{"formula": "barylite-1O (BaBe2Si2O7)", "case": "Ni_Be defect", "xc": "r2SCAN with HSE06 band edges", "transition level above valence band (-1/-2) [eV]": 5.92, "transition level below conduction band (-1/-2) [eV]": 1.71, "transition level above valence band (-2/-4) [eV]": 7.50, "transition level below conduction band (-2/-4) [eV]": 0.13}